DFT results

We ran HSE06 on CsAlSiO4 [Pna21] and found that its electronic permittivity is 2.46, its refractive index is 1.57, its birefringence is 0.001, its reflectance below the gap is 0.049 and its electronic polarisability is 8.97 Å³ per formula unit. Experimentally, CsAlSiO4 (phase not stated) has a refractive index of 1.574 (at 589 nm).

When ZnInGaO4 (indium gallium zinc oxide) [Cmcm] is calculated with HSE06, the electronic permittivity is 3.80, the refractive index is 1.95, the birefringence is 0.048, the reflectance below the gap is 0.104 and the electronic polarisability is 9.62 Å³ per formula unit. Experimentally, ZnInGaO4 (phase not stated) has an electronic permittivity of 3.6.